PBE+D3(BJ) gives a freestanding sheet of Bi5SbSeTe8 [Cm, monoclinic] (2 ML) an electron affinity (EA) of 4.46 eV.
PBE0 predicts that VSbO5 [Pm] has a calculated bandgap of 2.45 eV.
GGA-PBEsol gives Ru_{Fe} (next to 4 Co, 4 Fe and 4 Ni) in Fe6Co3PdNi2 [Cmmm, orthorhombic] (x_Ru = 8.33%) a cell length a of 5.076 Å, a lattice parameter b of 15.27 Å, a c of 3.485 Å, an average distance from the dopant site to its 12 nearest neighbors of 2.508 Å and a relative change in volume per atom of 0.251 %.
GFN1-xTB (tight binding) predicts that NbW3Se8 [Pmm2, orthorhombic] has a density of states within about 0.4 eV of the Fermi energy of 0.359 states/eV per atom.